Within DFT-r2SCAN, a (100)-oriented surface of MnGaGe (P4/nmm) (slab thickness = 9.9 Å) (remark: doubtful: it includes the strain energy of another functional's geometry) is found to have an E_surf of 1.07 J/m².
A (11-20)-oriented surface of trigonal barium disilicide (P-3m1) (slab thickness = 10.2 Å) was studied in RPBE, where its work function Φ equals 2.93 eV.
A (001)-oriented surface of ordered W0.5Mo0.5 (Imma) (slab thickness = 8.9 Å) was studied in DFT-PBE, where its density of states within about 0.2 eV of the Fermi energy equals 0.871 states/eV per atom.
Within DFT-PBE, a (11-20)-oriented surface of ordered Ga0.5Al0.5N (P3m1) (slab thickness = 4.7 Å) is found to have a theoretical bandgap energy of 1.65 eV.
Hf2CN (P4/mmm) was studied in DFT-PBEsol, where its density of states within about 0.4 eV of the Fermi energy equals 0.224 states/eV per atom.
Within DFT-HSE06, a v_V^{0} center in a sheet of ZrV2O6H2 (33-atom simulation cell) (remark: doubtful) is found to have a theoretical largest eigenvalue gap in the neighborhood of the Fermi level of 2.414 eV.
A (100)-oriented surface of PdNi (C2/m) (slab thickness = 8.7 Å) was studied in DFT-PBE, where its work function Φ equals 5.05 eV.
A Ni_Co center (6-fold site) in Co3Al2GeO8 (Imm2) (substitution level 1/6) was studied in DFT-PBEsol, where its unit-cell parameter a equals 5.621 angstrom, its b-axis length equals 5.782 angstrom, its c lattice constant equals 8.241 angstrom, its mean dopant–neighbour distance over the 6 closest atoms equals 2.015 angstrom and its ΔV/V (per-atom volumes) equals -0.101 %.
Within vdW-DF2, a S_Se center (site 3 of 3) in a sheet of As2Se3 (arsenic triselenide) (substitution level 1/18) is found to have a valence band maximum below the vacuum level of 5.37 eV.
Within PET-OMat-S (machine-learned potential), A15 Nb3Si (Pm-3n) is found to have a bulk modulus B of 173 GPa.
A V_S^{0} center (site 2 of 3) in ordered ZnS0.75Se0.25 (P3m1) (32-site supercell, all Δμ = 0 relative to the elemental phases) was studied in DFT (LDA), where its defect formation energy equals 4.57 eV.
A neutral Ga interstitial in InGaAl2Se6 (P1) (30-atom cell) was studied in PBE+D3(BJ), where its theoretical largest eigenvalue gap in the neighborhood of the Fermi level equals 0.496 eV and its theoretical electronic gap between occupied and empty levels equals 0.000 eV.